PBEsol predicts that Rh2Cd2Ge (C2/m, #12) has a density of states within about 0.4 eV of the Fermi level of 0.421 states/eV per atom and a highest zone-centre vibration of the computed cell of 325.7 cm⁻¹.
LDA gives PtAgC4N4 (Cmcm) (on the lattice of NiAgC4N4) a density of states within about 0.4 eV of the Fermi level of 0.275 states/eV per atom.
PBEsol predicts that Rh9TiHf2 (P-3m1, #164) has a density of states within about 0.4 eV of the Fermi level of 0.905 states/eV per atom, a shear modulus (Hill average) of 132.1 GPa, a Young's modulus (Hill average) of 337.0 GPa, an elastic constant C11 of 454.0 GPa, an elastic constant C12 of 162.8 GPa and an elastic constant C13 of 134.2 GPa.
HSE06 predicts that Al2HgZnSr (Cmcm, #63) has a density of states within about 0.4 eV of the Fermi level of 0.315 states/eV per atom, a highest zone-centre vibration of the computed cell of 253.8 cm⁻¹ and an energy of mixing from SrZn2Al2 and SrHg2Al2 in the I4/mmm structure of -10.89 meV/atom.
r2SCAN predicts that InGa5NPBi4 (Pmm2, #25) has a density of states within about 0.4 eV of the Fermi level of 0.119 states/eV per atom.
WC gives PtSi2 (Fm-3m, #225) a density of states within about 0.4 eV of the Fermi level of 0.317 states/eV per atom.
r²SCAN+D3(BJ) predicts that CdCa4 (P-1, #2) has a density of states within about 0.4 eV of the Fermi level of 0.875 states/eV per atom.
PBEsol predicts that ordered In1.5Al0.5NSb (Pm, #6) has a density of states within about 0.4 eV of the Fermi level of 0.263 states/eV per atom and a highest zone-centre vibration of the computed cell of 702.5 cm⁻¹.
r²SCAN+rVV10 predicts that PdAu3 (Fmmm, #69) has a density of states within about 0.4 eV of the Fermi level of 0.298 states/eV per atom.
LDA gives InNi3 (Pm-3m, #221) a density of states within about 0.4 eV of the Fermi level of 1.261 states/eV per atom, a spin polarisation near the Fermi level of -21.35 % and a largest spin moment on one atom of 0.211 μB.
BEEF-vdW predicts that Bi3AuCu2Mg6 (Immm, #71) (remark: doubtful) has a density of states within about 0.4 eV of the Fermi level of 0.392 states/eV per atom.
PBEsol gives Ba2Cu3O5 (Cmmm) a density of states within about 0.4 eV of the Fermi level of 0.288 states/eV per atom, a shear modulus (Hill average) of 47.04 GPa, a Young's modulus (Hill average) of 122.7 GPa, a highest zone-centre vibration of the computed cell of 566.7 cm⁻¹, a Poisson's ratio (Hill average) of 0.305 and a longitudinal speed of sound in a polycrystal of 5.198 km/s.
r2SCAN gives Sn2ZnPb3Te6 (Amm2, #38) (lattice fixed to that of Pb3CdSn2Te6) a density of states within about 0.4 eV of the Fermi level of 0.088 states/eV per atom.
BEEF-vdW predicts that Zr3HfAl8 (P3m1) has a density of states within about 0.4 eV of the Fermi level of 0.377 states/eV per atom.
HSE06 predicts that V6Mo3TiCr2 (Immm) has a density of states within about 0.4 eV of the Fermi level of 0.785 states/eV per atom and an energy of mixing from V2MoCr and V2MoTi in the Fm-3m structure of -8.717 meV/atom.
r2SCAN gives ordered TiTa0.5Nb0.5Cu4 (C2/m, #12) a density of states within about 0.4 eV of the Fermi level of 0.423 states/eV per atom, a highest zone-centre vibration of the computed cell of 307.7 cm⁻¹ and an energy of mixing from TiNbCu4 and TiTaCu4 in the Immm structure of 0.174 meV/atom.